Simulation summary

When Ca8LaPd6 (R-3) is calculated with r2SCAN meta-GGA, the C_abs/V of a small sphere in water (400–700 nm) is 33 μm²/μm³ and the C_abs/V of a small sphere in water (700–1350 nm) is 7.0 μm²/μm³. When monoclinic AgAuI2Cl2 (C2/c) is calculated with r²SCAN+rVV10, the valence band DOS mass is 4.6 m_0, the hole effective density of states (Nv) at 300 K is 2.5e+20 cm^-3 and the energy spacing of the two uppermost valence bands is 0.11 eV. We ran r2SCAN meta-GGA on monoclinic Ag2Au2Bi (C2/m) and found that its CIELAB lightness L* is 86, its CIELAB red-green coordinate a* is -1, its CIELAB b* is 5 and its C*_ab is 5. We ran r2SCAN meta-GGA on the 193Ir Mössbauer spectrum of hexagonal Y3Mg3IrZn2 (P-62m) and found that its Ir Mössbauer isomer shift with respect to iridium metal is 1.64 mm/s. When cubic Lu2Mn2O7 (Fd-3m) is calculated with r²SCAN+U, the elastic constant C11 is 385 GPa, the elastic constant C12 is 131 GPa and the elastic constant C44 is 126 GPa. We ran r2SCAN meta-GGA on monoclinic FeRhP6 (C2/m) and found that its main component V_zz of the EFG tensor at Fe is 5.78 ×10²¹ V/m², its quadrupole asymmetry parameter for iron is 0.35, its main component V_zz of the EFG tensor at Rh is 3.05 ×10²¹ V/m² and its quadrupole asymmetry parameter for rhodium is 0.53. We ran r²SCAN+U on triclinic Na4Ni5O10 (P-1) and found that its cell volume per atom is 10.2 Å³ per atom. When vacancy-ordered double perovskite Cs2ZrCl6 is calculated with r²SCAN+rVV10, the energy spacing of the two uppermost valence bands is 0.00 eV. When C49 HfSi2 (Cmcm) is calculated with r2SCAN meta-GGA, the average Bader charge of Hf is 1.45 e and the average Bader charge of Si is -0.73 e. When ScTiO3 (R-3) is calculated with r²SCAN+U shifted to the HSE06 gap, the refractive index perpendicular to the c axis at 589 nm is 2.49 and the n (E ∥ c, λ = 589 nm) is 2.39. We ran r2SCAN meta-GGA on Na2CeMnS4 (Imma) and found that its computed electronic band gap is 0.39 eV. When the 99Ru Mössbauer spectrum of rhombohedral V2Ru3Si2 (R3m) is calculated with r2SCAN meta-GGA, the average isomer shift relative to Ru metal is -0.15 mm/s. We ran r2SCAN meta-GGA on tetragonal La4In (I4/m) and found that its PDOS(E_F) of lanthanum 5d orbitals per eV per atom of La is 1.08, its PDOS(E_F) of lanthanum 4f orbitals per eV per atom of La is 0.13, its PDOS(E_F) of indium 5s orbitals per eV per atom of In is 0.023 and its PDOS(E_F) of indium 5p orbitals per eV per atom of In is 0.30. When monoclinic Ag2InSe3 (Cc) is calculated with r²SCAN+rVV10, the ρλ along the worst axis is 44.3 ×10⁻¹⁶ Ω m². When orthorhombic CeGd2TaO7 (Cmcm) is calculated with r²SCAN+U, the CBM effective mass is 1.90 m_0. We ran r2SCAN meta-GGA on monoclinic Na5PuO6 (C2/m) and found that its bulk modulus is 60 GPa. We ran r2SCAN meta-GGA on ZrRuGa (P-62m) and found that its interband part of Im ε(ω) at a photon energy of 3 eV is 22 and its interband part of Im ε(ω) at a photon energy of 5 eV is 15. We ran r²SCAN+rVV10 on monoclinic C7H10N2 (P21/c) and found that its CBM effective mass is 3.90 m_0. We ran r2SCAN meta-GGA on Rb3Na(SeO3)2 (P-3m1) and found that its main component V_zz of the EFG tensor at O is 13.8 ×10²¹ V/m², its quadrupole asymmetry parameter for oxygen is 0.09, its magnitude of e²qQ/h at the O site is 8.56 MHz and its highest ν_NQR(O) is 2.56 MHz. We ran r²SCAN+rVV10 on triclinic C10H7F2MnO2 (P-1) and found that its m_e* (DOS) is 5.0 m_0, its effective density of states for electrons at T = 300 K is 2.8e+20 cm^-3, its energy separation to the next conduction band is 0.06 eV, its m_h* is 33 m_0, its valence band DOS mass is 18 m_0 and its hole effective density of states (Nv) at 300 K is 1.9e+21 cm^-3. When triclinic PbMnPuO5 (P-1) is calculated with r²SCAN+U, the mean Pb Bader volume is 24.0 Å^3, the mean Mn Bader volume is 11.9 Å^3, the mean Pu Bader volume is 14.2 Å^3 and the mean O Bader volume is 15.1 Å^3. When cubic Mn6Ga2CN (Fm-3m) is calculated with r2SCAN meta-GGA (remark: metallic, and in good metals electrons carry most of the heat), the Pugh ratio (K/G) is 1.59, the P-wave velocity V_P is 5.82 km s⁻¹, the speed of sound (transverse waves) is 3.40 km s⁻¹, the mean sound velocity v_m is 3.77 km s⁻¹, the Debye temperature (Θ_D) is 486 K and the minimum lattice thermal conductivity is 1.3 W/(m·K). When monoclinic SrLa5P6 (C2/m) is calculated with r²SCAN+rVV10, the elastic constant C11 is 115 GPa, the elastic constant C12 is 44.2 GPa, the elastic constant C13 is 54.5 GPa, the elastic constant C22 is 116 GPa, the elastic constant C23 is 54.2 GPa and the elastic constant C33 is 104 GPa. We ran r2SCAN meta-GGA on monoclinic VPt8Zn2 (C2/m) and found that its absolute value of the spin moment μ_S at the V site (SOC included) is 1.29 μB.